## Na4LiPa3S8 (R-3m, no. 166)
DFT-r2SCAN results
Pa-site μ_spin magnitude (incl. SOC): 0.93 μB
net spin moment with SOC: 3.79 μB per formula unit

## UON (Pnma, no. 62)
DFT-r2SCAN results
U-site μ_spin magnitude (incl. SOC): 0.77 μB